First-principles data

Task: estimate the r2SCAN+rVV10 result for RaAl2Cl8 in P2/c.
Answer: computed minimum direct band gap 6.10 eV and computed band-gap energy (incl. SOC) 6.06 eV

Q: What does HSE06 give for monoclinic NaLi5Br6 (sodium lithium bromide) in C2/m, no. 12?
A: The computed minimum direct band gap is 6.00 eV, the computed band-gap energy (incl. SOC) is 5.81 eV and the computed lowest direct bandgap including spin-orbit interaction is 5.81 eV.

Task: estimate the HSE06 result for Ba2EuPoO6 in C2/m.
Answer: computed minimum direct band gap 0.53 eV

Q: What does HSE06 give for tetragonal KBa2Cr2F11 (potassium barium chromium fluoride) in I4/mmm, no. 139?
A: The computed minimum direct band gap is 5.97 eV.

Task: estimate the HSE06 result for cubic Gd2Zr2O7 (gadolinium zirconate) in Fd-3m, no. 227.
Answer: computed minimum direct band gap 4.70 eV

Q: What does r2SCAN give for PbTeO3 in C2/c?
A: The computed minimum direct band gap is 3.59 eV and the computed band-gap energy (incl. SOC) is 3.39 eV.

Task: estimate the HSE06 result for rhombohedral K2NaVI6 (potassium sodium vanadium iodide) in R-3, no. 148.
Answer: computed minimum direct band gap 1.79 eV and computed band-gap energy (incl. SOC) 1.58 eV

Task: estimate the HSE06 result for monoclinic Ca3AsP in C2/c, no. 15.
Answer: computed minimum direct band gap 1.80 eV and computed band-gap energy (incl. SOC) 1.79 eV

Task: estimate the HSE06 result for monoclinic C8H13N3O5 in P2_1, no. 4.
Answer: computed minimum direct band gap 6.18 eV and computed band-gap energy (incl. SOC) 6.14 eV

Task: estimate the HSE06 result for C14H10Br2Cu2N4 in C2/c.
Answer: computed minimum direct band gap 1.71 eV and computed band-gap energy (incl. SOC) 1.70 eV

Task: estimate the HSE06 result for Cs2CdSnSe4 in I-42m.
Answer: computed minimum direct band gap 2.68 eV, computed band-gap energy (incl. SOC) 2.52 eV and computed lowest direct bandgap including spin-orbit interaction 2.52 eV

Q: What does HSE06 give for Sr4BiNTe in Cmcm?
A: The computed minimum direct band gap is 1.39 eV, the computed band-gap energy (incl. SOC) is 0.81 eV and the computed lowest direct bandgap including spin-orbit interaction is 1.18 eV.